Calculated properties

We ran GGA-PBEsol on cubic CsPbCl3 in Pm-3m (-3% biaxial strain in the (001) plane) and found that its strain-induced change in total energy is 15.84 meV/atom and its half-trace of the in-plane stress tensor (compression negative) is -2.397 GPa.
We ran r2SCAN+rVV10 on GeSb₆S₁₀ in R3̄m (under biaxial strain of -1.5% in the (0001) plane) and found that its strain-induced change in total energy is 4.160 meV/atom and its half-trace of the in-plane stress tensor (compression negative) is -1.853 GPa.
We ran GFN1-xTB (tight binding) on B1 InP (under biaxial strain of -1.5% in the (001) plane) and found that its strain-induced change in total energy is 8.027 meV/atom and its half-trace of the in-plane stress tensor (compression negative) is -4.611 GPa.
When Cu2NiSn in P4/mmm (-3% uniaxial strain along [110]) is calculated with HSE (remark: doubtful), the strain-induced change in total energy is 8.059 meV/atom.